DFT results

## Al4NP2As [Pmm2]
LDA results
formation energy per atom: -0.64 eV atom⁻¹

## Sc2SeS [P63/mmc]
PBEsol results
formation energy per atom: -1.92 eV atom⁻¹

## Ga3AlAs4 [Pmm2]
HSE06 results
remark: doubtful: it includes the strain energy of another functional's geometry
formation energy per atom: -0.51 eV atom⁻¹

## CdGePBi [I212121]
BEEF-vdW results
formation energy per atom: 0.10 eV atom⁻¹

## Cd2Pb2AsP2Sb [C2]
r2SCAN+rVV10 results
formation energy per atom: 0.04 eV atom⁻¹

## CaZnSn [P4/nmm]
HSE06 results
remark: doubtful: it includes the strain energy of another functional's geometry
formation energy per atom: -0.50 eV atom⁻¹

## ScAg2In4 [P4/mmm]
optB88-vdW results
formation energy per atom: -0.17 eV atom⁻¹

## Zr6N2O [P-31m]
rMS-RPBEl results
formation energy per atom: -1.33 eV atom⁻¹

## KLi2SbSe4 [I-42m]
mBEEF results
formation energy per atom: -0.94 eV atom⁻¹

## CdGa4Bi4Se [R3m]
r²SCAN results
formation energy per atom: -0.16 eV atom⁻¹

## L12 Ag3In
PBEsol results
formation energy per atom: -0.05 eV atom⁻¹

## CsNO2 [Cm]
PBEsol+D3(BJ) results
formation energy per atom: -1.19 eV atom⁻¹
experiment: CsNO2 (Pm-3m): formation enthalpy = -369.45 kJ/mol (298.15 K)